Calculated properties

At the r2SCAN+rVV10 level, a surface Si atom (bonded to 4 Ni and Si, and to O of the adsorbate; 0.1 Å above the adsorbate-free surface's top heavy atom) beside intact adsorbed HCHO on bare (010) surface of NiSi (space group Pnma, b < a and b < c) (coverage 0.89 × 10¹⁴ cm⁻²) (remark: the thin slab distorts; the surface is metastable, as it has a lower form) shows a shortest Si-Ni bond distance of 2.26 Å, a d_max(Si–Ni) of 2.44 Å, a length of the Si–Si bond of 2.58 Å and a surface–adsorbate Si–O bond length of 1.66 Å.